Computed values

An In atom (bonded to 6 O; 3.86 Å from the defect) at interstitial H (charge -1; as a hydroxyl; nearest metals In at 2.5 Å, In at 2.6 Å, In at 2.7 Å, Ga at 2.8 Å and Ga at 3.1 Å) in amorphous In-Ga oxide (In:Ga = 2:1) was studied in LAK on r²SCAN geometries (remark: such values missed their lab check, which had only other elements; a learned potential made the glass; metals trap two of the electrons, and in HSE06 such forms are almost never as stable as charge +1; includes a lasting rearrangement of the glass), where its QCC C_Q for In-115 equals 202 MHz. Within HISS + transition-state theory with a kT/h prefactor, a regular Si-O bond near the interface of SiO2 on 4H-SiC(11-20) (0.2 Å into the 4H-SiC from interface 1, total charge 0, reaction: Si-O + H2O → Si-OH + H-O) (remark: one path at one site in one model; may include a change elsewhere in the stack; the products have a lower arrangement; not checked against measurements) is found to have a log10 of the ZPE-corrected reverse rate constant in s⁻¹ at 125 °C of -4.7 and a log10 of the ZPE-corrected reverse rate constant in s⁻¹ at 400 °C of 2.7. Within HSE06-D3(BJ)//r²SCAN+rVV10 with a CCSD(T) cluster correction, the reaction SnH4(g) + H* → SnH3* + H2(g) (exchange with a surface group; the molecule's Sn atom gives one of its own H atoms to the leaving group, and takes the surface's) at a surface Si atom on H-covered Si(111) (1.15 nm² cell) (remark: not checked against measurements) is found to have an activation energy from the adsorbed state of 2.13 eV, a relative energy of the TS (separated reactants = 0) of 1.91 eV, an activation barrier for the reverse reaction, starting from the adsorbed products of 2.47 eV and a largest energy rise from any state to any later state along the reaction coordinate, including product desorption of 2.13 eV. Within r²SCAN on r²SCAN+rVV10 geometries, a Hf atom (in C6H17HfN2O; bonded to 2 N and O, and to 3 O of the surface) of the adsorbed product of the step O-Hf(NEtMe)3* + H2O → O-Hf(NEtMe)2(OH)* + HNEtMe (earlier: Hf(NEtMe)4 binds at O-H and loses NEtMe as HNEtMe) on hydroxyl-terminated hexagonal La2O3(0001) with a surface OH density of 10.0 nm⁻² (coverage 0.83 per nm²) (remark: one of several forms of this termination; the surface is metastable, as it has a lower form; the product may have lower forms; a little less sure, as it converged slowly) is found to have a Bader charge of Hf with the core hole (hole charge included) of 2.59 e and a ΔN_Bader of the adsorbate (core-hole state minus ground state, overestimates charge transfer) of 0.37.